Calculated properties

- HF-mediated hydrolytic cleavage of the silicon–hydrogen bond of Si(SiH₃)₃-H (a molecular model of silicon) in water, 3 further explicit waters, etchant at 1 mol/L, associative path: ωB97M-V/C-PCM//B3LYP-D4 (remark: this method missed its lab check) Gibbs free energy of the reactant complex relative to the separated reactants at 25 °C 38.0 kJ mol⁻¹, Gibbs activation energy ΔG‡ of TS1 measured from the separate reactants (2 H transfers with formation of the Si-O bond, 25 °C) 152.4 kJ mol⁻¹, Gibbs free energy of the intermediate (adduct) relative to the separated reactants at 25 °C 147.1 kJ mol⁻¹, ΔGPC relative to isolated reactants (T = 25 °C) -9.0 kJ mol⁻¹